DFT results

When the etch step (*O)3Si(CH3) + HF(g) → (*O)3SiF + CH4(g) (HF replacing CH3) on α-cristobalite SiO2(101) with 4.9 single silanols per nm² (1.63 nm² cell) is calculated with rev-vdW-DF2//r2SCAN+rVV10 (remark: r2SCAN+rVV10 missed its lab check on barriers), the activation energy E_a with respect to the adsorbed reactant state is 2.06 eV, the transition-state energy relative to the separated reactants is 1.49 eV and the reverse barrier height measured from the adsorbed product state is 2.83 eV.
We ran HSE06 on Ir substitutional at the W site of freestanding single-layer 2H-WSe2 (remark: such values missed their lab check) and found that its acceptor ionization energy (-/0) is 1.43 eV, its E_CBM - E(-/0) is 0.65 eV, its ε(0/-1) vs. vacuum is -4.05 eV, its E(2-/-) - E_VBM is 2.43 eV, its E_CBM - E(2-/-) is -0.36 eV and its ε(-1/-2) vs. vacuum is -3.04 eV.
When a regular C-C bond with added H (charge +1; 0.2 Å into the 4H-SiC from the interface at the Si face (0001) of 4H-SiC; nearest its centre are C at 1.1 Å, H at 1.4 Å and C at 1.5 Å) in a stack of SiO2 on the polar faces of 4H-SiC (model 4) is calculated with PBEsol on HSE06 geometries (remark: atoms' shifts narrowly missed their lab check; one small model of the interface; the passivant doesn't stay bonded at the defect), the initial-state contribution to the defect-induced Si 2p binding-energy shift of an atom 3.9 Å from the defect's center is 0.31 eV, the initial-state contribution to the defect-induced O 1s binding-energy shift of an atom 4.0 Å from the defect's center is 0.56 eV, the defect-induced ΔE_B(Si 2p) (initial state, averaged over 2 atoms 4.1 Å from the defect center) is 0.29 eV, the initial-state contribution to the defect-induced Si 2p binding-energy shift of an atom 4.2 Å from the defect's center is 0.83 eV, the initial-state contribution to the defect-induced O 1s binding-energy shift of an atom 4.4 Å from the defect's center is 0.93 eV and the initial-state contribution to the defect-induced O 1s binding-energy shift of an atom 4.5 Å from the defect's center is 0.96 eV.
We ran optB88-vdW//rev-vdW-DF2 on the reaction Ru(dmbd)* + O* → Ru(CH3C(CH2)C(CH2)CH2)* + OH* on Ru(10-15) (dmbd: 2,3-dimethylbutadiene) (remark: this method puts whole depositions too far uphill) and found that its reaction energy at infinite separation of the adsorbed species is -0.19 eV.
When a Zn atom (bonded to 4 O at 1.87 to 2.30 Å) in amorphous indium zinc oxide with an atomic In:Zn ratio of 1:1 (quenched, defect-free, sample ID 3) is calculated with HSE06 on r2SCAN geometries (remark: such values missed their lab check; a learned potential made the glass; the sign means little, as η is near 1), the ⁶⁷Zn quadrupolar coupling constant C_Q is 41.7 MHz.
We ran r2SCAN on r2SCAN+rVV10 geometries on a surface N atom (bonded to 5 Ti, and to Mo of the adsorbate; level with the adsorbate-free surface's top heavy atom) beside the adsorbed product of the step MoF6 → MoF5* + F* on bare (100) face of TiN (adsorbate coverage of 0.86 per nm²) (remark: the program warned about the relaxation's electronic state; may be in another magnetic state; the product may have lower forms; may include a change of magnetic state) and found that its Q_Bader of N (final state, incl. core-hole charge) is -1.50 e.
When the reaction Rh(acac)(CO)2* + O* → Rh(CO)2* + CH3C(O)2CHC(CH3)O* on Rh(211) (acac: acetylacetonate) is calculated with RPBE//rev-vdW-DF2 (remark: this method puts whole depositions too far uphill), the reaction energy at infinite separation of the adsorbed species is 1.18 eV.
We ran r2SCAN on an O atom (bonded to 1 In, 1 Ga and 2 Zn; 3.84 Å from the defect) at interstitial H (charge +1; as a hydroxyl; nearest metals Ga at 2.5 Å, In at 2.8 Å, In at 2.9 Å, In at 3.0 Å and In at 3.0 Å) in low-density amorphous InGaZnO4 (4.75 g/cm³) (remark: not checked against measurements; a learned potential made the glass; includes a lasting rearrangement of the glass; without the cell's charged background, about 0.2 eV higher per unit of positive charge; with the core hole its sign may differ) and found that its initial-state O 1s core-level shift (CLS) from the mean O binding energy in the defect-free film is 0.69 eV and its change in the atom's initial-state O 1s binding energy on introducing the defect is 0.54 eV.
We ran RPBE//rev-vdW-DF2 on the reaction Ru(Me-amd)(CO)* → Ru(Me-amd)* + CO* on Al-terminated RuAl(100) (Me-amd: N,N'-dimethylacetamidinate) (remark: this method puts whole depositions too far uphill) and found that its reaction energy at infinite separation of the adsorbed species is 2.03 eV.
When the etch step (*Ge)2(*GeH)Si(OH) + HBr(g) → (*Ge)2(*GeH)SiBr + H2O(g) (HBr replacing OH) on Si0.5Ge0.5(100), with OH on each dimer's Si and H on its Ge, on alternate sides of the row (at the Si that starts bonded to O at 1.66, Ge at 2.39, Ge at 2.39 and Ge at 2.46 Å, whose 1.66 Å bond breaks, 1.22 nm² cell) is calculated with r2SCAN+rVV10 (remark: one random arrangement of the alloy), the transition-state shift in the cell's outward dipole moment, referenced to the surface before the step is -0.18 e Å, the Hirshfeld charge at the saddle point on the Si atom taking part in the reaction is 0.15 e, the Hirshfeld charge at the saddle point on the O atom taking part in the reaction is -0.14 e, the Hirshfeld charge at the saddle point on the Br atom taking part in the reaction is -0.21 e, the Hirshfeld charge at the saddle point on the H atom taking part in the reaction is 0.15 e and the shift in the out-of-plane dipole per cell relative to the pre-step surface (positive toward vacuum, after reaction and loss of any volatile product) is -0.12 e Å.
We ran r2SCAN+rVV10 on tetragonal (P42/nmc) Hf0.5Zr0.5O2 with La on 6.25% of the cation sites and compensating vacancies on 1.56% of the O sites (clamped to the polar phase's (111) plane at -1% biaxial strain, in its own lowest orientation, one quasi-random Hf15Zr15La2O63 cell) (remark: the tetragonal cell is distorted, and is tetragonal only on average) and found that its ρ is 8.107 g/cc and its effective polar phonon wavenumber is 187 cm⁻¹.
We ran scalar-relativistic ωB97M-V on an isolated pair of neutral Cs atoms (lowest electronic state found, relative to the separate atoms) (remark: not checked against measurements) and found that its E_int at R = 2.4 Å is 4.928 eV, its E_int at R = 2.6 Å is 2.680 eV, its E_int at R = 2.8 Å is 1.436 eV, its E_int at R = 3 Å is 0.732 eV, its E_int at R = 3.25 Å is 0.229 eV and its E_int at R = 3.5 Å is -0.081 eV.
We ran PBEsol on a single Mo adatom on W(110) with Cr in a quarter of its top layer (remark: not checked against measurements; the added element's arrangement is assumed) and found that its adatom migration barrier for hopping in the most favourable direction is 1.372 eV.
We ran r2SCAN+rVV10 on intralayer S_i in freestanding 1L-WS2 (2H, biaxial strain ε = −2%) (remark: the same atoms are lower as another defect; not checked against measurements) and found that its E_f (q = 0) vs. α-S is 8.05 eV, its neutral defect formation energy (W-rich) is 9.30 eV and its neutral defect formation energy (S-rich) is 8.05 eV.
We ran LAK on r2SCAN geometries on an O atom (bonded to 3 In and 1 Ga; 2.09 Å from the defect) at interstitial H (charge -1; as a hydroxyl; nearest metals In at 2.4 Å, In at 2.5 Å, In at 2.6 Å, Ga at 2.8 Å and In at 3.1 Å) in amorphous In-Ga oxide (In:Ga = 2:1) (remark: such values missed their lab check; a learned potential made the glass; the structure isn't a minimum in HSE06; it may ionize in a larger cell; metals trap two of the electrons, and in HSE06 such forms are almost never as stable as charge +1) and found that its ¹⁷O NMR quadrupolar coupling parameter C_Q is 3.30 MHz.
We ran r2SCAN+rVV10//rev-vdW-DF2 on CH3C(CH)NC(ads) on Ni(111) (remark: the same calculation in rev-vdW-DF2 missed its lab check) and found that its ΔE_f (vs. CH4(g), NH3(g), H2(g)) is 5.31 eV.